Computed values

orthorhombic Ga₃AlAs₂P₂ (space group Pmm2) was studied in DFT-HSE06, where its theoretical band gap equals 1.9 eV.